DFT results

When a surface Zr atom (bonded to 6 O, and to O of the adsorbate; 1.1 Å below the adsorbate-free surface's top heavy atom) beside reacted MeOH (split into CH3O (on Zr) and H (on O)) on clean monoclinic ZrO₂(001) surface (coverage = 0.93/nm2) is calculated with PBEsol ΔSCF on r2SCAN+rVV10 geometries (remark: its lab check passed, but had no case like this; the surface is metastable, as it has a lower form; other products may be lower; less sure for a transition metal in a compound), the zirconium 3d5/2 core-electron binding energy shift (ΔCEBE) from the same level in the substrate is 0.33 eV.